When the WN2(10-11) surface [P6422, No. 181] (11.9-Å-thick slab) is calculated with r2SCAN, the mean distance to the nearest neighbour is 1.790 Å, the distance between the film's outermost nuclei is 10.58 Å and the shortest distance between two atoms is 1.700 Å.
When the ZnRhY(10-10) surface [P-62m, No. 189] (6.1-Å-thick slab) is calculated with r2SCAN, the mean distance to the nearest neighbour is 2.666 Å, the distance between the film's outermost nuclei is 4.708 Å and the shortest distance between two atoms is 2.588 Å.